First-principles data

Within B3LYP-D4/C-PCM with 12 explicit outer waters, aqueous [WOF4(H2O)] (octahedral, singlet) is found to have an av. W–F bond distance of 1.887 angstrom, an average W–O(oxo) bond length of 1.702 angstrom, a mean W–O(H2O) bond length of 2.200 angstrom, a number of H-bonds donated by the solute to the outer waters of 2 and a count of accepted hydrogen bonds from outer-sphere water of 2. Within r²SCAN, PtHg4 (Im-3m) is found to have a cell length a of 6.285 angstrom. In the lab, PtHg4 (Im-3m) shows a = 6.18 Å.